DFT results

r²SCAN run on hexagonal Y3IrAl3SnGe [P-6], -1.5% uniaxial strain along [11-20] finished: V/N = 20.6 Å³ per atom
HSE06+D3 run on rhombohedral Ti3PtS8 [R-3m], +1.5% biaxial strain in the (0001) plane finished: computed direct gap Eg,dir = 0.954 eV, strain-induced change in total energy = 3.611 meV/atom, half-trace of the in-plane stress tensor (compression negative) = 2.165 GPa
GGA-PBEsol run on Ga3N2As [R3] finished: V/N = 14.6 Å³ per atom
HISS run on tetragonal SrMg2Zn2 [I4/mmm] finished: DOS within ~0.2 eV of EF = 0.496 states/eV per atom